DFT results

anatase-phase TiO₂ (space group I41/amd) with 1.56% of the O atoms replaced by F (9.1×10²⁰ cm⁻³), without spin-orbit coupling, periodic arrangement of neutral dopant atoms, undoped bulk r2SCAN cell dimensions by r²SCAN (remark: not checked against measurements) → number of delocalised electrons contributed per dopant 1
I-doped wurtzite CdS (P6₃mc) with I on 2.78% of the S sites (5.5×10²⁰ cm⁻³), periodic dopant array, charge state q = 0, cell fixed to the undoped r2SCAN+rVV10 lattice, no SOC by HSE06 on r2SCAN geometries (remark: not checked against measurements) → number of delocalised electrons contributed per dopant 1, computed undoped host band gap 2.215 eV
S-doped GaAlAs₂ (P-4m2, 1.4×10²¹ cm⁻³, 6.25% of As sites substituted), long-range-ordered alloy, regularly spaced neutral dopants, constrained to the pristine r2SCAN cell, no SO coupling by TASK on r2SCAN geometries (remark: not checked against measurements) → number of delocalised electrons contributed per dopant 1
Si-doped GaAlAs₂ (P-4m2, 1.4×10²¹ cm⁻³, 12.5% of Al sites substituted), long-range-ordered alloy, regularly spaced neutral dopants, constrained to the pristine r2SCAN cell, no SO coupling by TASK on r2SCAN geometries (remark: not checked against measurements) → number of delocalised electrons contributed per dopant 1